First-principles data

Within r2SCAN meta-GGA, intermetallic Ba3Pt4Zn7 (C2/m) is found to have a mean Bader basin volume (Ba) of 27.2 Å³, a mean Bader basin volume (Pt) of 27.3 Å³ and a mean Bader basin volume (Zn) of 16.9 Å³. Within r²SCAN+rVV10, C16H12K2O6 (P2_1/c) is found to have a mean Bader basin volume (K) of 19.8 Å³, a mean Bader basin volume (H) of 6.3 Å³, a mean Bader basin volume (C) of 9.3 Å³ and a mean Bader basin volume (O) of 16.5 Å³. Cu2GaTe2Se (Cc) was studied in r²SCAN+rVV10, where its mean Bader basin volume (Cu) equals 15.9 Å³, its mean Bader basin volume (Ga) equals 16.7 Å³, its mean Bader basin volume (Te) equals 34.1 Å³ and its mean Bader basin volume (Se) equals 28.8 Å³. Within r2SCAN meta-GGA, CrNi4Zn3 (P4/mmm) is found to have a mean Bader basin volume (Cr) of 10.7 Å³, a mean Bader basin volume (Ni) of 12.2 Å³ and a mean Bader basin volume (Zn) of 11.1 Å³. Zr3RhO (Cmcm) was studied in r2SCAN meta-GGA, where its mean Bader basin volume (Zr) equals 15.6 Å³, its mean Bader basin volume (Rh) equals 26.1 Å³ and its mean Bader basin volume (O) equals 11.1 Å³. Na3Ce2ThS6 (C2/m) was studied in r2SCAN meta-GGA, where its mean Bader basin volume (Na) equals 9.6 Å³, its mean Bader basin volume (Ce) equals 21.1 Å³, its mean Bader basin volume (Th) equals 21.4 Å³ and its mean Bader basin volume (S) equals 33.9 Å³. intermetallic Ti7Nb3 (Immm) was studied in r2SCAN meta-GGA, where its mean Bader basin volume (Ti) equals 13.8 Å³ and its mean Bader basin volume (Nb) equals 26.0 Å³. intermetallic Ca8Rh2Au (Cm) was studied in r2SCAN meta-GGA, where its mean Bader basin volume (Ca) equals 19.7 Å³, its mean Bader basin volume (Rh) equals 59.1 Å³ and its mean Bader basin volume (Au) equals 55.0 Å³. Within r2SCAN meta-GGA, yttrium rhodium selenide (Y6RhSe5) (C2/m) is found to have a mean Bader basin volume (Y) of 16.0 Å³, a mean Bader basin volume (Rh) of 34.8 Å³ and a mean Bader basin volume (Se) of 32.3 Å³. intermetallic LaMg3Cu8 (R3m) was studied in r2SCAN meta-GGA, where its mean Bader basin volume (La) equals 21.1 Å³, its mean Bader basin volume (Mg) equals 6.5 Å³ and its mean Bader basin volume (Cu) equals 17.8 Å³. C18H15AlCl3P (P-1) was studied in r²SCAN+rVV10, where its mean Bader basin volume (Al) equals 4.8 Å³, its mean Bader basin volume (C) equals 11.8 Å³, its mean Bader basin volume (P) equals 13.2 Å³, its mean Bader basin volume (H) equals 6.8 Å³ and its mean Bader basin volume (Cl) equals 35.6 Å³. Within r2SCAN meta-GGA, CuSbS (Pnma) is found to have a mean Bader basin volume (Cu) of 14.9 Å³, a mean Bader basin volume (Sb) of 28.4 Å³ and a mean Bader basin volume (S) of 24.1 Å³. PbSnTeO6 (P-31c) was studied in r2SCAN meta-GGA, where its mean Bader basin volume (Pb) equals 22.3 Å³, its mean Bader basin volume (Sn) equals 10.2 Å³, its mean Bader basin volume (Te) equals 8.7 Å³ and its mean Bader basin volume (O) equals 15.3 Å³. strontium gold germanide (Sr3Au4Ge4) (Immm) was studied in r2SCAN meta-GGA, where its mean Bader basin volume (Sr) equals 19.4 Å³, its mean Bader basin volume (Au) equals 28.6 Å³ and its mean Bader basin volume (Ge) equals 22.3 Å³. Within r2SCAN meta-GGA, intermetallic TcBe8Al3 (P3m1) is found to have a mean Bader basin volume (Tc) of 30.6 Å³, a mean Bader basin volume (Be) of 5.8 Å³ and a mean Bader basin volume (Al) of 9.4 Å³. rubidium calcium chloride (Rb3Ca2Cl7) (I4/mmm) was studied in r²SCAN+rVV10, where its mean Bader basin volume (Rb) equals 30.4 Å³, its mean Bader basin volume (Ca) equals 12.4 Å³ and its mean Bader basin volume (Cl) equals 35.9 Å³. Within r2SCAN meta-GGA, intermetallic Tm5Pt4 (Pnma) is found to have a mean Bader basin volume (Tm) of 15.5 Å³ and a mean Bader basin volume (Pt) of 29.7 Å³. calcium silver gold phosphide (Ca2AgAuP2) (P-6m2) was studied in r2SCAN meta-GGA, where its mean Bader basin volume (Ca) equals 13.5 Å³, its mean Bader basin volume (Ag) equals 22.0 Å³, its mean Bader basin volume (Au) equals 25.4 Å³ and its mean Bader basin volume (P) equals 25.2 Å³. PdAg3 (Pmmn) was studied in r2SCAN meta-GGA, where its mean Bader basin volume (Pd) equals 17.3 Å³ and its mean Bader basin volume (Ag) equals 16.4 Å³. Within r2SCAN meta-GGA, Pd4Au5In (P-1) is found to have a mean Bader basin volume (Pd) of 15.8 Å³, a mean Bader basin volume (Au) of 17.8 Å³ and a mean Bader basin volume (In) of 14.5 Å³. Within r2SCAN meta-GGA, intermetallic MnFe2Ir (P4/mmm) is found to have a mean Bader basin volume (Mn) of 10.2 Å³, a mean Bader basin volume (Fe) of 11.1 Å³ and a mean Bader basin volume (Ir) of 18.9 Å³. Within r2SCAN meta-GGA, titanium molybdenum nitride (TiMoN2) (P4/mmm) is found to have a mean Bader basin volume (Ti) of 7.8 Å³, a mean Bader basin volume (Mo) of 10.9 Å³ and a mean Bader basin volume (N) of 10.4 Å³. thallium neptunium hafnium sulfide (Tl2Np2HfS6) (C2/m) was studied in r²SCAN+rVV10, where its mean Bader basin volume (Tl) equals 31.3 Å³, its mean Bader basin volume (Np) equals 20.7 Å³, its mean Bader basin volume (Hf) equals 12.6 Å³ and its mean Bader basin volume (S) equals 29.7 Å³. RbMgHF2 (P4/mmm) was studied in r2SCAN meta-GGA, where its mean Bader basin volume (Rb) equals 21.8 Å³, its mean Bader basin volume (Mg) equals 5.1 Å³, its mean Bader basin volume (H) equals 12.2 Å³ and its mean Bader basin volume (F) equals 14.3 Å³.